First-principles data

According to r²SCAN+rVV10, trigonal Zn$_{4}$Sb$_{2}$O$_{9}$ (space group P$\bar{3}$c1, #165) (partner: Ag(111)) has a W$_{ad}$ on Ag(111) (r²SCAN+rVV10) of 1.09 J/m2.

At the r²SCAN+rVV10 level, trigonal Bi$_{2}$Mg$_{4}$O$_{9}$ (space group P$\bar{3}$c1, #165) (partner: Ag(111)) shows a W$_{ad}$ on Ag(111) (r²SCAN+rVV10) of 1.69 J/m2.